{"formula": "TcVSrB6", "sg": "Imm2", "xc": "PBEsol, Reuss's bound at 300 K", "PBEsol Reuss bulk modulus KR at 300 K [GPa]": 208}
{"formula": "TlB6", "sg": "Pm-3m", "xc": "r2SCAN meta-GGA", "formation energy from the elements [eV/atom]": 0.25}
{"formula": "lithium borohydride", "sg": "Fdd2", "xc": "HSE06 hybrid DFT", "formation energy from the elements [eV/atom]": -0.33, "lab value": "LiBH4 (Pnma): formation enthalpy = -184 kJ/mol (298 K)"}
{"formula": "CaSrLi", "sg": "I4mm", "xc": "r2SCAN meta-GGA", "volume [Å³/atom]": 40.3}
{"formula": "lithium potassium tungstate", "sg": "P63", "xc": "HSE06 hybrid DFT", "net magnetization [Bohr magnetons per atom]": 0.00}
{"formula": "TiSc3As4", "sg": "P4/mmm", "xc": "r2SCAN meta-GGA", "net magnetization [Bohr magnetons per atom]": 0.00}
{"formula": "Cu3Ni3Co8", "sg": "P4/mmm", "xc": "PBEsol+DMFT at 600 K with a fixed double counting", "share of the density of states projected onto magnetic ions at the poorer gap edge in dynamical mean-field theory (0 if there is no gap or a wide band sets it) [%]": 0.0}
{"formula": "Sc3Os3BeSi2", "sg": "P-62m", "xc": "r2SCAN meta-GGA", "energy above the lowest-energy combination of other phases [meV/atom]": 10, "electronic density of states at the Fermi level N(EF) [per eV per atom]": 0.67}